First-principles data

Task: estimate the r2SCAN+rVV10 result for BrNpSe (No. 59).
Answer: calculated direct gap Eg^dir 1.23 eV and calculated E_gap with SO coupling 1.08 eV

Q: What does DFT (r2SCAN) give for AsCs2CuO4 (No. 11)?
A: The zz component of the Cu electric-field-gradient tensor in its principal axis system is -9.61 ×10²¹ V/m², the asymmetry parameter of the electric field gradient at Cu is 0.41, the Cu NQCC (absolute value) is 51.1 MHz, the maximum copper nuclear quadrupole resonance (NQR) frequency is 26.3 MHz, the zz component of the As electric-field-gradient tensor in its principal axis system is -6.53 ×10²¹ V/m² and the asymmetry parameter of the electric field gradient at As is 0.84.